Computed values

Si, N at an interstitial site paired with C at an interstitial site, net spin 1 μB at charge 0 and 0 μB at charge -1 | DFT-r2SCAN (remark: this method missed its lab check) | (0/1-) acceptor level above the valence band 0.61 eV | (0/1-) acceptor level below the conduction band 0.16 eV
monoclinic HfO2, oxygen–hafnium divacancy, on the O site with 3 Hf neighbours at a mean 2.08 Å, net spin 1 μB at charge -1 and 0 μB at charge -2 | DFT-HSE06 (remark: one charge is never the lowest (negative U)) | (1-/2-) double acceptor level above the valence band 1.49 eV | (1-/2-) double acceptor level below the conduction band 4.23 eV
GaN (gallium nitride), Mg substituting for Ga paired with Li substituting for Ga, net spin 1 μB at charge 0 and 2 μB at charge -1, in a metastable form at charge -1 | HISS (remark: this method missed its lab check) | (0/1-) acceptor level above the valence band 3.21 eV | (0/1-) acceptor level below the conduction band 0.84 eV
α-Al2O3 in #167, Y substituting for Al paired with F substituting for O, in its lowest form at each charge | DD-r2SCAN (remark: its two charges lie on unlike sites or axes; not checked against measurements) | (1+/1-) transition level above the valence band 8.31 eV | pressure derivative of the (+1/-1) level position above the valence-band maximum 13 meV/GPa | pressure coefficient of the (+1/-1) transition level relative to the conduction band, as depth below the CBM 37 meV/GPa